Simulation summary

r²SCAN gives ordered In0.2Al0.8As0.6P0.4 (Imm2) a polycrystalline longitudinal sound velocity of 6.060 km/s, a shear sound speed (polycrystalline) of 3.425 km/s and a Debye temperature (elastic) of 399.6 K.
PBEsol gives Cs2Na2PoTe (Imma) a polycrystalline longitudinal sound velocity of 2.380 km/s, a shear sound speed (polycrystalline) of 1.284 km/s and a Debye temperature (elastic) of 124.4 K.
MACE-MPA-0 (machine-learned potential) predicts that HfHgCu4 (F-43m) has a polycrystalline longitudinal sound velocity of 4.104 km/s, a shear sound speed (polycrystalline) of 2.134 km/s and a Debye temperature (elastic) of 291.9 K.
SevenNet-0 (machine-learned potential) gives K2ZrTeO6 (Fm-3m) a polycrystalline longitudinal sound velocity of 7.505 km/s, a shear sound speed (polycrystalline) of 4.441 km/s and a Debye temperature (elastic) of 614.6 K.
PET-OMAD-S (machine-learned potential) gives PtS2 (Fd-3m) a polycrystalline longitudinal sound velocity of 3.323 km/s, a shear sound speed (polycrystalline) of 1.869 km/s and a Debye temperature (elastic) of 226.1 K.
PET-OMAD-S (machine-learned potential) gives Hf3Ga (Pm-3n) a polycrystalline longitudinal sound velocity of 3.608 km/s, a shear sound speed (polycrystalline) of 1.881 km/s and a Debye temperature (elastic) of 232.3 K.
PBEsol predicts that ordered Hf0.5Ti0.5NiSi4 (P2/m) has a polycrystalline longitudinal sound velocity of 6.799 km/s, a shear sound speed (polycrystalline) of 3.806 km/s and a Debye temperature (elastic) of 513.0 K.
PBEsol predicts that RbCd2BO3BrCl (R3) has a polycrystalline longitudinal sound velocity of 3.145 km/s, a shear sound speed (polycrystalline) of 1.536 km/s and a Debye temperature (elastic) of 173.8 K.
PET-OMAD-S (machine-learned potential) gives Na3LuO3 (Pm-3m) a polycrystalline longitudinal sound velocity of 5.879 km/s, a shear sound speed (polycrystalline) of 3.632 km/s and a Debye temperature (elastic) of 496.4 K.
PBEsol gives RbCdIrBr4Cl2 (C2) a polycrystalline longitudinal sound velocity of 2.323 km/s, a shear sound speed (polycrystalline) of 1.166 km/s and a Debye temperature (elastic) of 122.4 K.
HSE06 gives ordered PtSi0.5Ge0.5 (Pmc21) a polycrystalline longitudinal sound velocity of 4.482 km/s, a shear sound speed (polycrystalline) of 2.223 km/s and a Debye temperature (elastic) of 297.2 K.
PET-OMAD-S (machine-learned potential) predicts that V2MoRu (Fm-3m) has a polycrystalline longitudinal sound velocity of 6.490 km/s, a shear sound speed (polycrystalline) of 3.473 km/s and a Debye temperature (elastic) of 485.1 K.
PET-OMat-S (machine-learned potential) predicts that Li2BeSi (F-43m) has a polycrystalline longitudinal sound velocity of 8.690 km/s, a shear sound speed (polycrystalline) of 5.415 km/s and a Debye temperature (elastic) of 779.0 K.
PBEsol predicts that TiV3Mo2Ru2N4 (C2) (remark: doubtful: it relaxed to a cell whose proportions differ from the given one's by over 8%) has a polycrystalline longitudinal sound velocity of 6.807 km/s, a shear sound speed (polycrystalline) of 3.517 km/s and a Debye temperature (elastic) of 526.6 K.
PBEsol gives In2Al3GaP4Sb2 (Cm) a polycrystalline longitudinal sound velocity of 5.084 km/s, a shear sound speed (polycrystalline) of 2.806 km/s and a Debye temperature (elastic) of 320.0 K.
PET-OMat-S (machine-learned potential) predicts that Lu2NiZn (Fm-3m) has a polycrystalline longitudinal sound velocity of 3.489 km/s, a shear sound speed (polycrystalline) of 1.740 km/s and a Debye temperature (elastic) of 216.6 K.
PBEsol gives BaAgZnAl2 (Imm2) a polycrystalline longitudinal sound velocity of 3.960 km/s, a shear sound speed (polycrystalline) of 2.008 km/s and a Debye temperature (elastic) of 237.5 K.
PET-MAD-S 1.6 (machine-learned potential) gives IrRhCuSi (F-43m) a polycrystalline longitudinal sound velocity of 5.208 km/s, a shear sound speed (polycrystalline) of 2.534 km/s and a Debye temperature (elastic) of 364.3 K.
PBEsol predicts that ordered Sr2SnSi1.5Ge0.5 (Cm) has a polycrystalline longitudinal sound velocity of 4.299 km/s, a shear sound speed (polycrystalline) of 2.527 km/s and a Debye temperature (elastic) of 280.2 K.
PBEsol gives ordered Cs0.5Rb0.5PbBr3 (Pmn21) a polycrystalline longitudinal sound velocity of 2.208 km/s, a shear sound speed (polycrystalline) of 1.185 km/s and a Debye temperature (elastic) of 119.6 K.
PBEsol gives InAlBP3 (Cm) a polycrystalline longitudinal sound velocity of 6.714 km/s, a shear sound speed (polycrystalline) of 3.822 km/s and a Debye temperature (elastic) of 479.1 K.
SevenNet-0 (machine-learned potential) predicts that MnIr7 (Fm-3m) (remark: not the ground state) has a polycrystalline longitudinal sound velocity of 4.543 km/s, a shear sound speed (polycrystalline) of 1.845 km/s and a Debye temperature (elastic) of 256.3 K.
PET-MAD-S 1.6 (machine-learned potential) predicts that Zr6AgIn (Pm-3) has a polycrystalline longitudinal sound velocity of 4.542 km/s, a shear sound speed (polycrystalline) of 2.362 km/s and a Debye temperature (elastic) of 281.4 K.
PBEsol predicts that Al2B2PAs3 (Cm) has a polycrystalline longitudinal sound velocity of 6.721 km/s, a shear sound speed (polycrystalline) of 3.921 km/s and a Debye temperature (elastic) of 500.6 K.
MACE-MPA-0 (machine-learned potential) predicts that HfRhCo4 (F-43m) has a polycrystalline longitudinal sound velocity of 5.218 km/s, a shear sound speed (polycrystalline) of 2.695 km/s and a Debye temperature (elastic) of 383.0 K.
PBEsol predicts that ordered CsMg0.5Zn0.5AgSe2 (C222) has a polycrystalline longitudinal sound velocity of 2.551 km/s, a shear sound speed (polycrystalline) of 1.359 km/s and a Debye temperature (elastic) of 148.0 K.
PET-OMAD-S+D3(BJ) (machine-learned potential) gives HfOsIrAl (F-43m) a polycrystalline longitudinal sound velocity of 4.981 km/s, a shear sound speed (polycrystalline) of 2.746 km/s and a Debye temperature (elastic) of 370.9 K.
PET-MAD-S 1.6+D3(BJ) (machine-learned potential) predicts that Sr4S3Se (Pm-3m) has a polycrystalline longitudinal sound velocity of 5.041 km/s, a shear sound speed (polycrystalline) of 3.003 km/s and a Debye temperature (elastic) of 326.1 K.
PBEsol gives GaAl2B2N5 (Imm2) a polycrystalline longitudinal sound velocity of 10.60 km/s, a shear sound speed (polycrystalline) of 6.245 km/s and a Debye temperature (elastic) of 1005 K.
PBEsol gives InCdBiBr2Cl4 (C2) a polycrystalline longitudinal sound velocity of 2.389 km/s, a shear sound speed (polycrystalline) of 1.122 km/s and a Debye temperature (elastic) of 118.3 K.
PET-OMAD-S (machine-learned potential) gives Y2PtAg (Fm-3m) a polycrystalline longitudinal sound velocity of 3.961 km/s, a shear sound speed (polycrystalline) of 1.972 km/s and a Debye temperature (elastic) of 237.3 K.
PBEsol predicts that ordered Ga2Al0.5In0.5NAs2 (P1) has a polycrystalline longitudinal sound velocity of 5.151 km/s, a shear sound speed (polycrystalline) of 2.883 km/s and a Debye temperature (elastic) of 358.5 K.